crystal, theory, remark, result
single Au atom adsorbed on Ru(0001), transition-state theory on PBEsol with r²SCAN+rVV10's prefactor, "the same calculation in r2SCAN+rVV10 missed its lab check on barriers; only a scale, as the barrier is under 3 kT", single-path hopping rate in the most favourable direction at 250 °C 7.9e+10 s⁻¹; single-path hopping rate in the most favourable direction at 400 °C 1.4e+11 s⁻¹
isolated Ni adatom on 2 ML of pseudomorphic Ni on Cu(111), transition-state theory on PBEsol, not checked against measurements; the added element's arrangement is assumed, single-path hopping rate in the most favourable direction at 25 °C 1.2e+11 s⁻¹
single In atom adsorbed on Mo(110), transition-state theory on PBEsol with r²SCAN+rVV10's prefactor, the same calculation in r2SCAN+rVV10 missed its lab check on barriers, single-path hopping rate in the most favourable direction at 25 °C 6.6e+07 s⁻¹; single-path hopping rate in the most favourable direction at 100 °C 5.2e+08 s⁻¹; single-path hopping rate in the most favourable direction at 250 °C 5.4e+09 s⁻¹; single-path hopping rate in the most favourable direction at 400 °C 2e+10 s⁻¹
single Ir atom adsorbed on Ta(100), transition-state theory on RPBE with r²SCAN+rVV10's prefactor, the same calculation in r2SCAN+rVV10 missed its lab check on barriers, single-path hopping rate in the most favourable direction at 25 °C 6.3e-23 s⁻¹; single-path hopping rate in the most favourable direction at 100 °C 5.7e-16 s⁻¹; single-path hopping rate in the most favourable direction at 250 °C 4.8e-08 s⁻¹; single-path hopping rate in the most favourable direction at 400 °C 0.0012 s⁻¹